## BaTi4O9 (Pmmn), temperature: 300, mass of: Ba, mass: 55.0
Boltzmann equation in r2SCAN, with Ba's mass set to 55 results
wave-like tunneling fraction of the lattice thermal conductivity at 300 K from the Boltzmann transport equation in r2SCAN with the mass of one element altered: 28.63 %
r2SCAN BTE 4ph share of heat-carrying phonon scattering at T = 300 K with mass substitution on one element: 12.1 %
phonon MFP at 50% κL accumulation at 300 K from the r2SCAN BTE with the atomic mass of one element modified: 2.8 nm
r2SCAN phonon thermal conductivity in the a direction at 300 K from Boltzmann transport theory with one element's mass artificially altered: 3.78 W/mK
r2SCAN lattice thermal conductivity κ_lat in the b direction at 300 K from the Boltzmann transport equation with one element's mass altered: 1.79 W/mK
c-axis lattice thermal conductivity at 300 K from the Boltzmann transport equation in r2SCAN with the atomic mass of one element altered: 2.14 W/mK

## ilmenite-type MgO3Sn, temperature: 300, mass of: Mg, mass: 65.4
Boltzmann equation in r2SCAN, with Mg's mass set to 65.4 results
wave-like tunneling fraction of the lattice thermal conductivity at 300 K from the Boltzmann transport equation in r2SCAN with the mass of one element altered: 2.04 %
r2SCAN BTE 4ph share of heat-carrying phonon scattering at T = 300 K with mass substitution on one element: 4.1 %
phonon MFP at 50% κL accumulation at 300 K from the r2SCAN BTE with the atomic mass of one element modified: 98.1 nm
r2SCAN phonon thermal conductivity in the a direction at 300 K from Boltzmann transport theory with one element's mass artificially altered: 12.77 W/mK
r2SCAN lattice thermal conductivity κ_lat in the b direction at 300 K from the Boltzmann transport equation with one element's mass altered: 12.77 W/mK
c-axis lattice thermal conductivity at 300 K from the Boltzmann transport equation in r2SCAN with the atomic mass of one element altered: 11.88 W/mK

## HgGa4As4Se (R3m), temperature: 300, mass of: Hg, mass: 69.7
Boltzmann equation in r2SCAN, with Hg's mass set to 69.7 results
wave-like tunneling fraction of the lattice thermal conductivity at 300 K from the Boltzmann transport equation in r2SCAN with the mass of one element altered: 4.32 %
r2SCAN BTE 4ph share of heat-carrying phonon scattering at T = 300 K with mass substitution on one element: 20.1 %
phonon MFP at 50% κL accumulation at 300 K from the r2SCAN BTE with the atomic mass of one element modified: 21.2 nm
r2SCAN phonon thermal conductivity in the a direction at 300 K from Boltzmann transport theory with one element's mass artificially altered: 5.87 W/mK
r2SCAN lattice thermal conductivity κ_lat in the b direction at 300 K from the Boltzmann transport equation with one element's mass altered: 5.87 W/mK
c-axis lattice thermal conductivity at 300 K from the Boltzmann transport equation in r2SCAN with the atomic mass of one element altered: 2.15 W/mK

## HfO12Rb2Te3 (No. 166), temperature: 300, mass of: Rb, mass: 132.9
Boltzmann equation in r2SCAN, with Rb's mass set to 132.9 results
wave-like tunneling fraction of the lattice thermal conductivity at 300 K from the Boltzmann transport equation in r2SCAN with the mass of one element altered: 13.63 %
r2SCAN BTE 4ph share of heat-carrying phonon scattering at T = 300 K with mass substitution on one element: 19.6 %
phonon MFP at 50% κL accumulation at 300 K from the r2SCAN BTE with the atomic mass of one element modified: 7.1 nm
r2SCAN phonon thermal conductivity in the a direction at 300 K from Boltzmann transport theory with one element's mass artificially altered: 2.89 W/mK
r2SCAN lattice thermal conductivity κ_lat in the b direction at 300 K from the Boltzmann transport equation with one element's mass altered: 2.89 W/mK
c-axis lattice thermal conductivity at 300 K from the Boltzmann transport equation in r2SCAN with the atomic mass of one element altered: 2.19 W/mK